Simulation summary

- Co(0001) clean surface, reaction Br* + H* → HBr (ligand's removal by adsorbed hydrogen; following HBr → Br* + H*), 0.84 nm² supercell: r2SCAN+rVV10 E_ZPE(TS) − E_ZPE(initial state) -0.05 eV, difference in zero-point energy between the separated products and the reactant state (products minus reactant) -0.04 eV
- hydroxylated hexagonal La2O3(0001) (10.0 OH nm⁻²), reaction O-Zr(NEtMe)3* + H2O → O-Zr(NEtMe)2(OH)* + HNEtMe (co-reactant's ligand exchange; following O-H* + Zr(NEtMe)4 → O-Zr(NEtMe)3* + HNEtMe; the grafted Zr is bonded to one O and one OH of the surface), 1.20 nm² supercell: r2SCAN+rVV10 (remark: the saddle covers only a later part of the step) difference in zero-point energy between the transition state and the adsorbed state -0.04 eV, zero-point energy correction to the transition-state energy relative to the separated reactants 0.07 eV
- hydroxylated bixbyite In2O3(111) with 3.4×10¹⁴ cm⁻² bridging OH groups, reaction O-SnMe3* + H2O → O-SnMe2(OH)* + CH4 (co-reactant's ligand exchange; following O-H* + SnMe4 → O-SnMe3* + CH4; the grafted Sn is bonded to one O of the surface), 1.78 nm² supercell: r2SCAN+rVV10 difference in zero-point energy between the transition state and the adsorbed state 0.02 eV, zero-point energy correction to the transition-state energy relative to the separated reactants 0.13 eV, ΔZPE_ads before reaction 0.12 eV, ΔE_ZPE of the overall reaction, from separated reactants to separated products 0.04 eV
- hydroxylated α-cristobalite SiO2(101) (4.9 OH/nm², single silanols), etch step (*NH)Si(CH3)3 + H2O(g) → *NH2 + Si(CH3)3(OH)(g) (H2O breaking the last Si-N back bond), cell area 1.63 nm²: r2SCAN+rVV10 change in zero-point energy from the adsorbed reactant to the transition state 0.06 eV, ZPE correction to the transition-state energy relative to the separated reactants 0.16 eV, ZPE correction to E_ads (before reaction) 0.1 eV, ZPE contribution to the overall reaction energy (reactants and products both separated) 0.01 eV
- bare Al(111), reaction CCTBA → CO* + C11H10Co2O5* (dissociative adsorption), 1.10 nm² cell: r2SCAN+rVV10 (remark: a more strongly bound state lies off this path) difference in zero-point energy between the transition state and the adsorbed state -0.07 eV, ΔZPE_ads before reaction 0.00 eV
- hydroxylated (0001) surface of α-Al2O3 with a bridging OH density of 15.3 nm⁻², reaction O-H* + Cu(dmap)2 → O-Cu(dmap)* + Hdmap (first ligand exchange; dmap = 1-dimethylamino-2-propoxo), 1.37 nm² supercell: r2SCAN+rVV10 difference in zero-point energy between the transition state and the adsorbed state -0.10 eV, zero-point energy correction to the transition-state energy relative to the separated reactants -0.11 eV, ΔZPE_ads before reaction -0.01 eV, ΔE_ZPE of the overall reaction, from separated reactants to separated products 0.00 eV
- β-Si3N4(0001) slab capped with 6.0 NH2/nm² and 6.0 NH/nm², etch step (*N)2(*NH)SiH + HF(g) → (*N)2(*NH)SiF + H2(g) (HF replacing H), cell area 1.50 nm²: r2SCAN+rVV10 change in zero-point energy from the adsorbed reactant to the transition state -0.05 eV, ZPE correction to E_ads (before reaction) 0.05 eV
- (111) face of Cu2O with no preadsorbed species, etch step *Cu + *OH + HBr(g) → *Cu-Br + H2O(g) (HBr turning OH into H2O; once the site has reacted with 1 HBr), cell area 1.24 nm²: r2SCAN+rVV10 (remark: the saddle covers only a later part of the step; the surface is metastable, as it has a lower form) change in zero-point energy from the adsorbed reactant to the transition state -0.01 eV, ZPE correction to the transition-state energy relative to the separated reactants -0.01 eV